- ZB InP, Ca(i) diffusion, path: the lowest for long-range travel, charge +2: r²SCAN (remark: a rival form or path lies close; this method missed its lab check) migration volume ΔVm = ∂Em/∂P 3.0 Å^3, strain derivative of the migration barrier for biaxial strain in the (001) plane (tensile positive) -12 meV/%, smallest signed change in migration barrier per unit tensile strain over all orientations, uniaxial stress along [110] -42 meV/%, highest change in migration barrier per unit tensile strain over all orientations, uniaxial stress along [110] 31 meV/%